Simulation summary

GGA-PBEsol gives V_{Mg} (q = 0) (9-fold site) in intermetallic YAgMg (space group #157) (27-atom supercell, referenced to the pure elements) a formation energy of 0.71 eV.